| Crystal | Method | Remark | Thermochemical threshold at 0 K [eV] |
|---|---|---|---|
| gas-phase dissociative electron attachment e⁻ + TaCl3(NMe2) → TaCl3 + NMe2⁻ | PBE0-D3(BJ)//ωB97X-D3(BJ) | not checked against measurements; a ground state's spin is unsure | 3.39 |